DFT results

Within rev-vdW-DF2, Bi2PTeI (R3m) is found to have a calculated density of 7.20 g/cm3 and an E_compound − E_competing phases of 51 meV per atom.

ScNb2B6 (P6/mmm) was studied in r2SCAN meta-GGA, where its calculated density equals 5.83 g/cm3, its E_compound − E_competing phases equals 1 meV per atom, its E_coh equals 6.88 eV atom⁻¹ and its D(EF) equals 0.22 per eV per atom.

Within DFT (PBEsol), Ni3CuGe2 (P6/mmm) is found to have a calculated density of 7.92 g/cm3, an E_compound − E_competing phases of 169 meV per atom and a D(EF) of 0.51 per eV per atom.

Within r2SCAN meta-GGA, KNa2Au2 (P42/mnm) is found to have a calculated density of 6.17 g/cm3, an E_compound − E_competing phases of 45 meV per atom, an E_coh of 2.24 eV atom⁻¹ and a D(EF) of 0.26 per eV per atom.

Within r2SCAN meta-GGA, zinc aluminum zirconium nitride (ZnAl₂Zr₇N₁₁) (Pm) is found to have a calculated density of 5.86 g/cm3, an E_coh of 6.46 eV atom⁻¹ and a D(EF) of 0.148 per eV per atom.

Within r2SCAN+rVV10, Hf₄AlSe₄S₄ (F4̄3m) is found to have a calculated density of 6.67 g/cm3, an E_compound − E_competing phases of 59 meV per atom, an E_coh of 5.63 eV atom⁻¹ and a D(EF) of 0.35 per eV per atom.

Pd₂CuZn₂Al intermetallic (Pmc2₁) was studied in r2SCAN meta-GGA, where its calculated density equals 8.83 g/cm3, its E_compound − E_competing phases equals 30 meV per atom, its E_coh equals 3.62 eV atom⁻¹ and its D(EF) equals 0.30 per eV per atom.

Al7B18 (P6/mmm) was studied in r2SCAN meta-GGA, where its calculated density equals 2.87 g/cm3, its E_compound − E_competing phases equals 52 meV per atom, its E_coh equals 5.47 eV atom⁻¹ and its D(EF) equals 0.15 per eV per atom.